A neutral Cu-on-In antisite (4-fold site) in Cu3In7 in Im-3m (40-atom cell, Cu-rich) was studied in DFT (PBEsol), where its defect formation enthalpy ΔHf equals 0.7 eV. Within HSE12s, a Se_Te center in triclinic Sn3Te2S2 in #2 (1 in 10) is found to have a density of states N(E) averaged over approximately EF ± 0.4 eV of 0.308 states/eV per atom. tetragonal Sr3Co2O4Cl2 in #139 was studied in MACE-MPA-0 (machine-learned potential), where its Voigt–Reuss–Hill shear modulus equals 32.31 GPa, its Young's modulus (Voigt–Reuss–Hill average) equals 80.96 GPa, its C11 equals 117.0 GPa, its C12 equals 75.30 GPa, its C13 equals 24.87 GPa and its C33 equals 60.60 GPa. Within r2SCAN meta-GGA, tetragonal Co2PtSi2 in #127 is found to have a ΔHf of -0.4 eV/atom. α-CeC2(110) surface (10.5 Å film) was studied in r2SCAN meta-GGA (remark: doubtful: the average over energy may be far from the value at the Fermi level itself, and can even change the other way), where its density of states N(E) averaged over approximately EF ± 0.2 eV equals 1.798 states/eV per atom. Within r2SCAN meta-GGA, a Pt_Ni center in tetragonal NbIrNiZn in #119 (1 in 8) (remark: doubtful: the average over energy may be far from the value at the Fermi level itself, and can even change the other way) is found to have a density of states N(E) averaged over approximately EF ± 0.4 eV of 0.532 states/eV per atom. A neutral Va_V center in monoclinic VNbO4 in #15 (24-atom cell) was studied in TASK, where its total spin magnetic moment of the cell equals 3 μB and its largest local magnetic moment (spin contribution) equals 1.087 μB. tetragonal VAu3(100) surface in #129 (4.7 Å film) was studied in r2SCAN+SOC (remark: doubtful: it includes the strain energy of another functional's geometry), where its surface energy per unit area equals 1.3 J m⁻².